Simulation summary

With r²SCAN+D3(BJ), we obtain for PtNbHfS6 in #156 (uniaxially strained by +2% along [11-20], zero transverse strain) an average DOS within approximately ±0.2 eV of the Fermi level of 0.269 states/eV per atom, a total energy per atom referenced to zero strain of 3.957 meV/atom and a uniaxial stress (+ tensile, − compressive) of 3.262 GPa.

With GGA-PBEsol, we obtain for Cu2Ti4W2Ta in #12 a Debye temperature from elastic constants of 285.9 K.

With M06-SX, we obtain for PdFr2H4 in #139 a calculated VBM–CBM gap of 3.5 eV.

Calculations on SbAlBr6 in #12 with r²SCAN+D3(BJ) yield an electron band mass of 2.15 m0.